{"compound": "GaRu2Ni2Y4", "space_group": "Cm", "method": "MACE-MPA-0 (machine-learned potential)", "arithmetic mean of the Voigt and Reuss shear moduli [GPa]": 34.31, "Young's modulus (Voigt–Reuss–Hill average) [GPa]": 91.28, "maximum zone-centre phonon frequency ω_max of the modelled cell [cm-1]": 203.0, "mixing energy relative to Y4Ni4Ga and Y4Ru4Ga in the C2/m structure [meV/atom]": -28.48, "ν_VRH": 0.330, "vL (polycrystal) [km s⁻¹]": 4.482}
{"compound": "Al6AsN5", "space_group": "P31m", "method": "PET-OMAD-S (machine-learned potential)", "arithmetic mean of the Voigt and Reuss shear moduli [GPa]": 88.51, "Young's modulus (Voigt–Reuss–Hill average) [GPa]": 225.1, "maximum zone-centre phonon frequency ω_max of the modelled cell [cm-1]": 714.9, "mixing energy relative to AlN and AlAs in the P63mc structure [meV/atom]": 157.4, "ν_VRH": 0.272, "vL (polycrystal) [km s⁻¹]": 8.925}